First-principles data

Ni(111) bearing 4.8 terrace Br per nm², etch step *NiBr + *Br → NiBr2(g) (the Ni is an adatom, and takes Br from the terrace), cell area 0.83 nm² by r2SCAN+rVV10 -> TS Bader partial charge on the reacting Br atom -0.43 e